At the r2SCAN+rVV10 level, free-standing α-Ga₂O₃ in the corundum structure (R3̄c, (011̄2) slab, thickness = 8 cation layers) (indexed on a 5.0 × 5.0 × 13.4 Å cell, with 1 H2O taken up on each face per 27 Å² cell) (remark: not checked against measurements) shows a surface stress f along the 4.99 Å cell axis (f > 0 for tension) of 1.52 N/m, a tension-positive surface stress at right angles to the cell's 4.99 Å side of 1.39 N/m and a magnitude of the surface stress f_xy (x along the 4.99 Å cell edge) of 0.85 N/m.